cubic boron arsenide in #216 | HSE06 hybrid DFT | static ε$_{r}$: 9.0
zinc-blende ZnSe in F-43m | DFT (PBE) | TO phonon wavenumber at the Brillouin zone centre: 194 1/cm [measured: zone-centre TO phonon = 206 cm⁻¹ (zincblende, 300 K)]
CuP2 in P21/c | B3LYP | formation energy from the elements: -0.16 eV per atom [measured: formation enthalpy = -29 kcal/mol (298 K)]
orthorhombic barium manganese fluoride in #36 | PBE0 | orientation-averaged shear modulus G: 23.4 GPa | isotropic Young's modulus: 61.7 GPa | effective isotropic Poisson ratio: 0.319 | elastic stiffness constant C$_{11}$: 133 GPa | elastic stiffness constant C$_{12}$: 36.5 GPa | elastic stiffness constant C$_{13}$: 57.7 GPa